Calculated properties

| compound | symmetry | case | theory | result |
|---|---|---|---|---|
| CoNiF4 | Cmmm | Cr substituting for Co, 1 in 4 | DFT-LDA | density of states within about 0.4 eV of the Fermi energy 0.765 states/eV per atom; degree of spin polarisation around E_F -25.90 %; total magnetization of the cell 4.637 μB; largest local magnetic moment (spin contribution) 2.910 μB |
| pyrite-type PtSb2 | Pa-3 | neutral Sb-on-Pt antisite, 24-atom cell | GGA-PBE | density of states within about 0.4 eV of the Fermi energy 0.279 states/eV per atom |